DFT results

rhombohedral Hf4N3 (R-3m, No. 166), (10-14) face / r2SCAN / vacuum work function: 3.26 eV
cubic magnesium telluride (Fm-3m, No. 225) / derived from HSE06, and from the study of doping limits (r2SCAN, against HSE06's band edges) / doping-limit window width: 2.05 eV
Ba2WO5 (Pnma) / r2SCAN / atomic volume: 15.3 Å³ per atom
SnS2 (Fd-3m), (100) surface / r2SCAN / surface energy σ: 0.39 J m-2
In2TeS2 (I41md) / r2SCAN / electronic contribution to the dielectric constant from r2SCAN: 5.52
tetragonal Sc5GeS4 (I4/m, No. 87) / r2SCAN+rVV10 (remark: 97% if the elements aren't told apart) / area fraction of the dominant facet family in the Wulff shape: 63 %
trigonal GaGeO3 (P-31m, No. 162) / r2SCAN (remark: with most of the surface rearranged) / equilibrium crystal shape (ECS) elongation: 1 / flatness of the equilibrium crystal habit: 1.06 / area fraction of the dominant facet family in the Wulff shape: 36 % / mean specific surface energy of the Wulff polyhedron: 1.19 J m-2 / nanoparticle formation energy (size 5 nm): -1.702 eV atom⁻¹ / degree of sphericity of the equilibrium crystal habit: 0.955
Sr2InTaO6 (P21/c), (11-3) surface / r2SCAN / surface energy σ: 1.40 J m-2
trigonal Sn2Nb3TiC2 (P3m1, No. 156) / r2SCAN / ΔH_f: -0.56 eV atom⁻¹
orthorhombic LaCa2Ge4 (Immm, No. 71), ion: Ge, by: vacancy, directions: 1 / a learned potential (on structures that it relaxed and DFT didn't) / MLIP migration energy for vacancy-mediated Ge diffusion along the most favorable pathway: 0.56 eV
OsBe4Cd3Sn8P16 (I-4) / r2SCAN / atomic volume: 22.2 Å³ per atom
Bi2Mg2Te5 (P-3m1) / vdW-DF-cx / ΔH_f: -0.50 eV atom⁻¹